Tl4CrI6 (Cccm) by r²SCAN+U+rVV10 => electrons per atom (filled shells, Tl 6s) 1.9, band centre from the valence band top (filled shells, Tl 6s) -4.59 eV, electrons per atom (filled shells, Tl 6p) 1.0, electrons per atom (filled shells, Cr 3d) 4.7, band centre from the valence band top (filled shells, Cr 3d) -1.76 eV, electrons per atom (filled shells, I 5p) 5.3
SnGe2As3 (C2/m) by r²SCAN+rVV10 => electrons per atom (filled shells, As 4s) 1.7, band centre from the valence band top (filled shells, As 4s) -10.79 eV, electrons per atom (filled shells, As 4p) 3.4, band centre from the valence band top (filled shells, As 4p) -3.32 eV
Ag2YF6 (C2/m) by r²SCAN => electrons per atom (filled shells, Ag 4d) 9.6, band centre from the valence band top (filled shells, Ag 4d) -1.55 eV, electrons per atom (filled shells, Y 4d) 0.9, band centre from the valence band top (filled shells, Y 4d) -4.26 eV, electrons per atom (filled shells, F 2p) 5.6, band centre from the valence band top (filled shells, F 2p) -3.56 eV
NiRu2Al3 (Cmmm) by r²SCAN => electrons per atom (filled shells, Ni 3d) 8.9, band centre from the Fermi level (filled shells, Ni 3d) -1.89 eV, electrons per atom (filled shells, Ru 4d) 7.7, band centre from the Fermi level (filled shells, Ru 4d) -2.32 eV, electrons per atom (filled shells, Al 3p) 2.1, band centre from the Fermi level (filled shells, Al 3p) -3.97 eV
FeAl5 (Pmma) by r²SCAN => electrons per atom (filled shells, Fe 3d) 7.2, band centre from the Fermi level (filled shells, Fe 3d) -1.79 eV, electrons per atom (filled shells, Al 3p) 2.1, band centre from the Fermi level (filled shells, Al 3p) -4.16 eV
Cu2RbCs3F9 (P-3m1) by r²SCAN => electrons per atom (filled shells, F 2p) 5.7, band centre from the valence band top (filled shells, F 2p) -3.05 eV
CoCu2 (Cmcm) by r²SCAN => electrons per atom (filled shells, Co 3d) 7.8, band centre from the Fermi level (filled shells, Co 3d) -2.70 eV, electrons per atom (filled shells, Cu 3d) 9.8, band centre from the Fermi level (filled shells, Cu 3d) -3.09 eV
RuC3O3Br2 (C2/m) by r²SCAN+rVV10 => electrons per atom (filled shells, Br 4p) 5.4, band centre from the valence band top (filled shells, Br 4p) -1.43 eV
Ga27As26N (F-43m) by r²SCAN => electrons per atom (filled shells, As 4p) 3.6, band centre from the valence band top (filled shells, As 4p) -3.02 eV, electrons per atom (filled shells, N 2p) 4.1, band centre from the valence band top (filled shells, N 2p) -4.32 eV
MnNb2Ti (I4/mmm) by r²SCAN => electrons per atom (filled shells, Ti 3d) 2.8, band centre from the Fermi level (filled shells, Ti 3d) -1.71 eV, electrons per atom (filled shells, Nb 4d) 4.3, band centre from the Fermi level (filled shells, Nb 4d) -2.04 eV, electrons per atom (filled shells, Mn 3d) 6.0, band centre from the Fermi level (filled shells, Mn 3d) -1.57 eV
Yb3Ge8 (P-1) by r²SCAN => electrons per atom (filled shells, Ge 4p) 2.6, band centre from the Fermi level (filled shells, Ge 4p) -3.13 eV
ordered Ta2.5Nb2.5W (C2/m) by r²SCAN => electrons per atom (filled shells, Ta 5d) 3.9, band centre from the Fermi level (filled shells, Ta 5d) -1.81 eV, electrons per atom (filled shells, Nb 4d) 4.3, band centre from the Fermi level (filled shells, Nb 4d) -1.78 eV, electrons per atom (filled shells, W 5d) 5.0, band centre from the Fermi level (filled shells, W 5d) -1.90 eV
GaFeTa (Imma) by r²SCAN => electrons per atom (filled shells, Ta 5d) 4.1, band centre from the Fermi level (filled shells, Ta 5d) -2.01 eV, electrons per atom (filled shells, Fe 3d) 6.7, band centre from the Fermi level (filled shells, Fe 3d) -2.49 eV, electrons per atom (filled shells, Ga 4s) 1.0, band centre from the Fermi level (filled shells, Ga 4s) -7.70 eV
C10H7Br3N2O (P-1) by r²SCAN+rVV10 => electrons per atom (filled shells, C 2p) 2.7, band centre from the valence band top (filled shells, C 2p) -5.09 eV, electrons per atom (filled shells, H 1s) 0.7, band centre from the valence band top (filled shells, H 1s) -5.80 eV, electrons per atom (filled shells, O 2p) 4.5, band centre from the valence band top (filled shells, O 2p) -2.63 eV
Pd6Ge2S (P-62m) by r²SCAN => electrons per atom (filled shells, S 3p) 4.4, band centre from the Fermi level (filled shells, S 3p) -5.61 eV
Zn2Ag4MgBa (R-3m) by r²SCAN => electrons per atom (filled shells, Ba 5p) 6.0, band centre from the Fermi level (filled shells, Ba 5p) -13.99 eV, electrons per atom (filled shells, Ag 4d) 9.9, band centre from the Fermi level (filled shells, Ag 4d) -5.17 eV, electrons per atom (filled shells, Zn 3d) 10, band centre from the Fermi level (filled shells, Zn 3d) -7.51 eV